When Sr₂CuSiH (#194) is calculated with r²SCAN+rVV10, the G-modulus is 22 GPa and the Young's modulus of elasticity is 54 GPa.

When half-Heusler HfIrAs (F-43m) is calculated with DFT-r2SCAN, the G-modulus is 66 GPa and the Young's modulus of elasticity is 175 GPa.

We ran DFT-r2SCAN on Ca2AgSi2 (C2/m) and found that its G-modulus is 41 GPa and its Young's modulus of elasticity is 100 GPa.

When Th₂Ge₃Te (#40) is calculated with DFT-r2SCAN, the G-modulus is 44 GPa and the Young's modulus of elasticity is 113 GPa.

When Yb₂Ta₆C₇ (#164) is calculated with DFT-r2SCAN, the G-modulus is 69 GPa and the Young's modulus of elasticity is 185 GPa.

When La₃Rh₃Si₂ (#62) is calculated with DFT-r2SCAN, the G-modulus is 28 GPa and the Young's modulus of elasticity is 74 GPa.

When anti-K2NiF4-type Ca₄P₂O is calculated with DFT-r2SCAN, the G-modulus is 49 GPa and the Young's modulus of elasticity is 117 GPa.

When Ga₆Ge₂BiAs₃ (#8) is calculated with DFT-r2SCAN, the G-modulus is 27 GPa and the Young's modulus of elasticity is 70 GPa.